Computed values

Task: estimate the DFT-PBEsol result for a substitutional C impurity at the O site (CO) in MgO (Fm-3m) (neutral defect with 2 unpaired electrons).
Answer: C–Mg interatomic distance (6 closest Mg neighbours) 2.17 Å and longitudinal force constant Φ<sub>L</sub>(C–Mg) for the 6 Mg atoms nearest to C 4.2 eV/Å²